Calculated properties

indium gallium zinc oxide (space group R3m), V_O, ordered model, (1 Ga + 3 In)-coordinated O site, charge +2, no free-carrier scattering, 1e20 defects/cm³, averaged over directions by PBEsol (partly with r2SCAN force constants) + T-matrix and Boltzmann transport (remark: the same calculation in r2SCAN missed its lab check on dopants that give free carriers; the defect's scattering is probably a little low; the real, disordered material conducts heat much less well; a lower structure may have been missed; this charge state may not be the stable one) => thermal conductivity (lattice part, 200 K) 31.5 W m-1 K-1, thermal conductivity (lattice part, 400 K) 14.2 W m-1 K-1, thermal conductivity (lattice part, 600 K) 9.15 W m-1 K-1
4H-silicon carbide, substitutional Ta impurity at the Si site (Ta<sub>Si</sub>), 4H polytype, quasi-cubic (k) Si site, charge +1, no free-carrier scattering, 1e20 defects/cm³, averaged over directions by PBEsol (partly with r2SCAN force constants) + T-matrix and Boltzmann transport (remark: the same calculation in r2SCAN missed its lab check on dopants that give free carriers; the defect's scattering is probably a little low; from a small supercell, whose images affect the defect strongly) => thermal conductivity (lattice part, 200 K) 169 W m-1 K-1, thermal conductivity (lattice part, 400 K) 101 W m-1 K-1, thermal conductivity (lattice part, 600 K) 74.1 W m-1 K-1
cubic diamond (carbon), substitutional O (O<sub>C</sub>), neutral, 2 unpaired electrons, 1e20 defects/cm³ by HSE06 (partly with r2SCAN force constants) + T-matrix and Boltzmann transport (remark: the same calculation in r2SCAN missed its lab check; leaves out scattering by the defect's spin or reorientation; from a small supercell, whose images affect the defect strongly) => thermal conductivity (lattice part, 200 K) 1870 W m-1 K-1, thermal conductivity (lattice part, 400 K) 661 W m-1 K-1, thermal conductivity (lattice part, 600 K) 517 W m-1 K-1
aluminum nitride, substitutional Ti impurity at the Al site (Ti<sub>Al</sub>), charge +1, no free-carrier scattering, 1e20 defects/cm³, averaged over directions by HSE06 (partly with r2SCAN force constants) + T-matrix and Boltzmann transport (remark: the same calculation in r2SCAN missed its lab check on dopants that give free carriers; the defect's scattering is probably a little low) => thermal conductivity (lattice part, 200 K) 382 W m-1 K-1, thermal conductivity (lattice part, 400 K) 165 W m-1 K-1, thermal conductivity (lattice part, 600 K) 107 W m-1 K-1